Computed values

According to GGA-PBEsol, TaNbN in P31m has an atomic volume of 13.1 A^3/atom. At the GGA-PBE level, Nd2Ni3Al5Pb4 in Cmcm shows an atomic volume of 22.5 A^3/atom. According to r²SCAN, SnGe2S3 in P3m1 (remark: doubtful: it relaxed to a cell whose proportions differ from the given one's by over 8%) has an atomic volume of 22.8 A^3/atom. According to GGA-PBEsol, CuPt-ordered In2AsSb in R3m has an atomic volume of 31.4 A^3/atom. According to GGA-PBEsol, hexagonal CuIn2SnO6 in P-6m2 has an atomic volume of 12.5 A^3/atom. At the rigid-ion Morse (force field) level, MgCaO2 in R-3m shows an atomic volume of 11.5 A^3/atom. According to SevenNet-l3i5+D3(BJ) (machine-learned potential), W2SSe3 in P3m1 (-0.5% uniaxial strain along [1-100]) has an atomic volume of 19.2 A^3/atom. At the GGA-PBEsol level, orthorhombic Ni6AuCu2Sn3 in Immm (-1% biaxial strain in the (100) plane) shows an atomic volume of 13.2 A^3/atom.